DFT results

At the DFT (PBEsol) level, a single Mo adatom on the Ru(0001) surface alloy with 25 at.% Al in the outermost layer (remark: the added element's arrangement is assumed) shows a distance to the nearest Ru atom (at its lowest site) of 2.33 Å, a height above the clean surface's outermost atom (at its lowest site) of 1.50 Å, a Bader charge (at its lowest site) of 0.44 e and a magnitude of its Hirshfeld spin moment (at its lowest site) of 0.00 μB.